First-principles data

We ran r2SCAN+rVV10//rev-vdW-DF2 on the elementary step *NO → *N + *O on the Al-terminated (001) surface of θ-phase CuAl2 (remark: the same calculation in rev-vdW-DF2 missed its lab check; the saddle has no imaginary mode on a rigid slab; the surface itself rearranges) and found that its forward barrier E_a,fwd, referenced to the adsorbed reactant is 0.22 eV.

When the elementary step cyclo[CCCHCH(O)CHCH]* → cyclo[CCCCHCH(O)CH]* + H* on the Mo(110) surface is calculated with optB88-vdW//rev-vdW-DF2 (remark: the same calculation in rev-vdW-DF2 missed its lab check), the forward barrier E_a,fwd, referenced to the adsorbed reactant is 1.47 eV.

We ran optB88-vdW//rev-vdW-DF2 on the reaction CH2NCHC* → CHNCHC* + H* on Co/Si-terminated CoSi(100) (remark: the same calculation in rev-vdW-DF2 missed its lab check) and found that its forward barrier E_a,fwd, referenced to the adsorbed reactant is 0.80 eV.

We ran RPBE//rev-vdW-DF2 on the reaction Ru(EtCp)2* → Ru(EtCp)* + (EtCp)* on Ru(0001) precovered with 0.6 (EtCp) per nm² (supercell area of 1.59 nm²) (remark: DFT didn't follow the whole path; the reactant is unbound in this method, so this means little) and found that its forward barrier E_a,fwd, referenced to the adsorbed reactant is 1.86 eV.

When the bond scission of adsorbed CH3CHC that gives CH2CHC* and H* on iridium (211) is calculated with rev-vdW-DF2 (remark: this method missed its lab check), the forward barrier E_a,fwd, referenced to the adsorbed reactant is 0.45 eV.

We ran optB88-vdW//rev-vdW-DF2 on the bond scission of adsorbed CH2C(O)CHO that gives CH2C(O)CO* and H* on copper (111) (remark: the same calculation in rev-vdW-DF2 missed its lab check) and found that its forward barrier E_a,fwd, referenced to the adsorbed reactant is 1.04 eV.

When splitting of chemisorbed TaF3 into adsorbed TaF2 and a fluorine adatom on Si-terminated TaSi2(10-12) is calculated with RPBE//rev-vdW-DF2, the forward barrier E_a,fwd, referenced to the adsorbed reactant is 0.38 eV and the apparent activation barrier, referenced to the gas-phase reactant is -1.83 eV.

When the SiBrCl2(a) → SiCl2(a) + Br(a) step on the C49-TiSi2(021) slab terminated by Si (bulk cell with a < c < b) is calculated with RPBE//rev-vdW-DF2, the forward barrier E_a,fwd, referenced to the adsorbed reactant is 0.61 eV.

When the reaction PF2O* → PF2* + O* on Co(0001) is calculated with rev-vdW-DF2 (remark: this method missed its lab check), the forward barrier E_a,fwd, referenced to the adsorbed reactant is 1.06 eV.

We ran optB88-vdW//rev-vdW-DF2 on the CH3C(N)NC* fragmentation step giving CH3CN* + CN* on a CoAl(110) slab with an Al/Co mixed termination (remark: the same calculation in rev-vdW-DF2 missed its lab check; the program warned about an electronic state) and found that its forward barrier E_a,fwd, referenced to the adsorbed reactant is 0.78 eV.

We ran rev-vdW-DF2 on the reaction SiH2OC(CH3)(CHC(CH3)(O))* → SiHOC(CH3)(CHC(CH3)(O))* + H* on Ru/Si-terminated CsCl-type RuSi(110) (remark: this method missed its lab check) and found that its forward barrier E_a,fwd, referenced to the adsorbed reactant is 0.46 eV.

We ran RPBE//rev-vdW-DF2 on the reaction Ti(NH2)Br4* → Ti(NH2)Br3* + Br* on N/Ti-terminated TiN(100) and found that its forward barrier E_a,fwd, referenced to the adsorbed reactant is 0.47 eV.

We ran rev-vdW-DF2 on the bond scission of adsorbed OOH that gives O2* and H* on tungsten (110) (remark: this method missed its lab check; only an estimate, as no saddle converged; the top lies below the separated reactants or products) and found that its forward barrier E_a,fwd, referenced to the adsorbed reactant is -0.02 eV.

We ran r2SCAN+rVV10//rev-vdW-DF2 on the dissociation of adsorbed CHNH2 into adsorbed NH2 and CH on the Si-terminated (112) surface of tetragonal MoSi2 (remark: the same calculation in rev-vdW-DF2 missed its lab check; the surface itself rearranges) and found that its forward barrier E_a,fwd, referenced to the adsorbed reactant is 0.58 eV.

When the reaction HCOOH* → CHOH* + O* on Rh(111) precovered with 3.0 CH2CHCH2 per nm² (1.01 nm² cell) is calculated with optB88-vdW//rev-vdW-DF2 (remark: the same calculation in rev-vdW-DF2 missed its lab check on clean surfaces' barriers), the forward barrier E_a,fwd, referenced to the adsorbed reactant is 0.86 eV, the E_a of the reverse step, with the products adsorbed apart as the reference is 0.70 eV, the apparent activation barrier, referenced to the gas-phase reactant is 0.27 eV and the coverage-induced shift of the transition-state energy from its clean-surface value, both relative to the gas phase is 0.00 eV.

When Mo(NH2)Cl2* dissociation to MoCl2* + NH2* on β-Mo2N(001) (Mo/N termination) is calculated with rev-vdW-DF2 (remark: this method missed its lab check), the forward barrier E_a,fwd, referenced to the adsorbed reactant is 0.71 eV.